| Crystal | Space group | Case | Theory | Remark | Electron affinity (EA) [eV] |
|---|---|---|---|---|---|
| Ba3MoO6 | C2/m | (010) surface, 6.0 Å film | HISS | - | 1.46 |
| EuTiO3Cl | C2/m | (110) surface, 10.7 Å film | r2SCAN meta-GGA | - | 6.28 |
| Cs₂Al₂P₂S(010) | C2/m, monoclinic | d_slab = 5.9 Å | HSE06 hybrid DFT | - | 2.01 |
| Al₃PAs₂(100) | I-4m2, tetragonal | d_slab = 6.0 Å | DFT (PBEsol) | - | 5.19 |
| YCoSn(100) | Pnma, orthorhombic | d_slab = 3.6 Å | EV93 | - | 2.95 |
| thortveitite-type Sc₂Ge₂O₇(110) | - | d_slab = 5.1 Å | r2SCAN meta-GGA | - | 3.00 |
| AgGaS₂(010) | Pna2₁, orthorhombic | d_slab = 11.9 Å | r2SCAN meta-GGA | - | 4.12 |
| Rb₂TiCl₄Br₂(100) | I4/mmm, tetragonal | d_slab = 7.1 Å | HSE06 hybrid DFT | - | 4.28 |
| Sr₄Sb₂O(100) | I4mm, tetragonal | d_slab = 4.9 Å | SCAN+rVV10 | - | 1.68 |
| InAlAs2 | P3m1 | (11-20) surface, 12.4 Å film | HSE06 hybrid DFT | - | 3.72 |
| Sr2CaO3 | P-3m1 | (10-10) surface, 12.3 Å film | optB86b-vdW | - | 2.43 |
| Ga2AlBAs4 | R3m | (11-20) surface, 5.8 Å film | sX-LDA | - | 4.63 |
| Pb₃Se₂Te(110) | P2/m, monoclinic | d_slab = 3.8 Å | r2SCAN meta-GGA | - | 3.81 |
| Tl5BiSe4 | C2/m | (110) surface, 8.3 Å film | LAK | - | 2.97 |
| SrSnS2 | P21/m | (010) surface, 10.4 Å film | vdW-DF2 | - | 3.58 |
| Tl₂ZnF₄(001) | I4/mmm, tetragonal | d_slab = 20.7 Å | r2SCAN meta-GGA | - | 2.10 |
| Sn₂S₃ | - | neutral V_Sn (6-fold site) in a sheet, supercell size: 30 atoms | TPSS | doubtful | 4.37 |
| AgZnPO₄(100) | I-4, tetragonal | d_slab = 5.1 Å | DFT (PBEsol) | - | 4.56 |
| BeZn₄S₅(11-20) | R3m, rhombohedral | d_slab = 3.7 Å | r2SCAN meta-GGA | - | 2.86 |
| Na₂LiCoH₆(11-20) | P-3m1, trigonal | d_slab = 10.0 Å | DFT (PBEsol) | - | 2.82 |
| Ba₂Zn₂O₂SeTe(11-20) | P3m1, trigonal | d_slab = 4.2 Å | r²SCAN+D3(BJ)-ATM | - | 1.50 |
| Cs₄KH₅ | - | thin film exposing the (11-20) face, ~9 Å thick, indexed on the ordered crystal's axes, outermost Cs replaced by Rb | HSE06 hybrid DFT | - | 0.77 |
| Bi₂Se₃(100) | P2₁/m, monoclinic | d_slab = 14.4 Å | HSEsol | - | 4.54 |
| orthorhombic TlO₄Cl(001) | Pnma, orthorhombic | d_slab = 11.2 Å | HSEsol+SOC | - | 2.62 |